DFT results

At the Boltzmann equation in r2SCAN+rVV10 level, kesterite-type Cu2ZnSiS4 shows a share of the lattice thermal conductivity that is tunnelling between modes at 300 K by the Boltzmann equation in r2SCAN of 1.82 %, a ratio of the best direction's lattice thermal conductivity to the worst's at 300 K by the Boltzmann equation in r2SCAN of 1.01, a lattice thermal conductivity in its worst direction at 300 K by the Boltzmann equation in r2SCAN of 6.99 W/(m K), a mean width of the phonons, as a share of their frequency, at 300 K by the Boltzmann equation in r2SCAN of 2.63 % and a mean lattice thermal conductivity at 300 K by the Boltzmann equation in r2SCAN of 7.01 W/(m K).